Computed values

GdScCu4 [Pmma], 1 + 1 superlattice; PBEsol; bulk elastic modulus: 99 GPa
Pd2Pt2WMo [Pmm2], 1 + 1 superlattice; MACE-MPA-0 (machine-learned potential); bulk elastic modulus: 270 GPa
Ir2FeMnHf4 [P4/mmm], 1 + 1 superlattice; SevenNet-0 (machine-learned potential); bulk elastic modulus: 168 GPa
Co2Mn2SiGe [P-6m2], 1 + 1 superlattice; MACE-MPA-0 (machine-learned potential); bulk elastic modulus: 145 GPa